First-principles data

Within MS2, a sheet of PtPdSe2TeS (remark: doubtful: it includes the strain energy of another functional's geometry) is found to have an alloy formation energy referenced to the corresponding PtPdSe2S2 and PtPdSe2Te2 sheets of 8.535 meV per atom.